Simulation summary

[PBEsol] NiCoSi4 in R-3m, no. 166, point defect Pt_Ni, 1 in 4: energy of substitution = 0.17 eV
[LDA] ordered HfS0.5Se1.5 in P-3m1, no. 164, point defect P_S, 1 in 6 (remark: doubtful: it includes the strain energy of another functional's geometry): energy of substitution = 2.33 eV
[PBE+D3(BJ)] ordered GaTe0.5Se0.5 in P-6m2, no. 187, point defect Br_Te, 1 in 8: energy of substitution = -0.15 eV
[SevenNet-0 (machine-learned potential)] stannite-type FeCu2GeS4, point defect Sb_Ge, 1 in 4 (remark: not the ground state): energy of substitution = 0.72 eV
[PBEsol] Zr3CN in R3c, S substituting for C, 1 in 6 (remark: doubtful: it includes the strain energy of another functional's geometry): energy of substitution = -1.61 eV
[vdW-DF] HfSeTe in P3m1, no. 156, point defect Bi_Se, 1 in 9 (remark: doubtful: it includes the strain energy of another functional's geometry): energy of substitution = 2.85 eV
[r2SCAN+SOC] YRu2Si2 in I4/mmm, Hf substituting for Y, 1 in 5 (remark: doubtful: it includes the strain energy of another functional's geometry): energy of substitution = 1.09 eV
[MACE-MPA-0 (machine-learned potential)] ordered MoS1.5Se0.5 in R3m, no. 160, point defect Fe_Mo (next to 6 S), 1 in 8 (remark: doubtful: it includes the strain energy of another functional's geometry): energy of substitution = 2.39 eV
[r²SCAN] δ-MoN in P63mc, no. 186, point defect W_Mo (site 1 of 2), 1 in 16 (remark: doubtful: it includes the strain energy of another functional's geometry): energy of substitution = 0.41 eV
[PET-OMat-S (machine-learned potential)] GeSiS4 in I-4, B substituting for Si, 1 in 5: energy of substitution = 1.50 eV
[PBEsol] LuScSi2O7 in C2, P substituting for O (site 3 of 4), 1 in 21 (remark: doubtful): energy of substitution = 7.18 eV
[PBEsol] SrCu2Sb2 in Cmme, Cd substituting for Sb (5-fold site), 1 in 12: energy of substitution = 1.21 eV
[PBEsol] AlGaO3 in R32, no. 155, point defect Ge_Al, 1 in 8: energy of substitution = 5.74 eV
[PBE] wurtzite BP in P63mc, no. 186, point defect As_P, 1 in 18: energy of substitution = 0.91 eV
[r2SCAN+rVV10] Sn6Ge3Si5 in P1, Bi substituting for Sn (site 5 of 6), 1 in 12 (remark: doubtful: it includes the strain energy of another functional's geometry): energy of substitution = 0.72 eV
[rev-vdW-DF2] ordered Hf0.75Zr0.25Se2 in P2/m, no. 10, point defect As_Se (site 2 of 4), 1 in 16: energy of substitution = 1.92 eV
[PET-OMat-S+D3(BJ) (machine-learned potential)] CuAu-ordered Al0.5Ga0.5As in P-4m2, no. 115, point defect Cd_Al, 1 in 8: energy of substitution = 1.22 eV
[SevenNet-0 (machine-learned potential)] Mo3WSeTe7 in P3m1, no. 156, point defect As_Te (site 5 of 7), 1 in 28 (remark: doubtful: it includes the strain energy of another functional's geometry): energy of substitution = 0.11 eV
[MACE-MPA-0 (machine-learned potential)] SnSi5Ge6 in C2, no. 5, point defect Ga_Sn, 1 in 4: energy of substitution = -0.17 eV
[BLYP] ZnSiO3 in Imm2, no. 44, point defect N_O (site 3 of 4), 1 in 30 (remark: doubtful: it includes the strain energy of another functional's geometry): energy of substitution = 4.07 eV
[r²SCAN] PtPdGe in Cm, no. 8, point defect Pb_Ge (next to 4 Pd and 5 Pt), 1 in 9 (remark: doubtful: it includes the strain energy of another functional's geometry): energy of substitution = 1.73 eV
[LDA] GaBAs2 in R3m, no. 160, point defect Sn_Ga, 1 in 7 (remark: doubtful: it includes the strain energy of another functional's geometry): energy of substitution = 1.78 eV
[r²SCAN] MnCdSe2 in Cm, no. 8, point defect Cl_Se (next to 3 Cd and 1 Mn), 1 in 16: energy of substitution = 0.82 eV
[WC] Al2InAs3 in C222, no. 21, point defect Ge_As (next to 3 Al and 1 In), 1 in 12 (remark: doubtful: it includes the strain energy of another functional's geometry): energy of substitution = 1.50 eV